HSE06 predicts that Cu3AgSb4S8 [Pm] has a mean distance from Cu to its 4 nearest neighbours of 2.339 Å and a mean distance from Ag to its 4 nearest neighbours of 2.559 Å.

EV93 predicts that a neutral C vacancy (next to 2 Hf and 4 Ti) in HfTi4C5 [C2/m] (30-atom cell) has a density of states within about 0.4 eV of the Fermi level of 0.193 states/eV per atom.

GGA-PBEsol predicts that a (010)-cut slab of Y₆C₂NTe₃ (t_film ≈ 11 Å, surface ∥ parent {11-20}_hex, Se replacing the outermost Te) has a mean distance to the nearest neighbour of 2.490 Å, a height between the outermost atoms of 9.692 Å and a distance from a replaced site to the nearest atom of the rest of the film of 2.980 Å.

GGA-PBEsol gives a neutral La-on-In antisite in La3Rh2In3 [P31m] (24-atom cell) a density of states within about 0.4 eV of the Fermi level of 0.736 states/eV per atom.